optB88-vdW run on SnBaPCl (space group R3m), free-standing 2D crystal, 2L (remark: doubtful) finished: ionisation energy = 3.76 eV